1. O vacancy with 2 added H atoms near the monoclinic HfO2(001)/amorphous SiO2 interface, in the amorphous SiO2, 6.2 Å away from interface 1: r²SCAN (remark: one site in one model; shallow levels aren't counted; the passivant doesn't stay bonded at the defect; includes a wider rearrangement of the stack) favoured charge state with the Fermi level at the valence band edge of monoclinic HfO2 4 e, most stable charge state with the Fermi level at the conduction-band minimum of monoclinic HfO2 0.00 e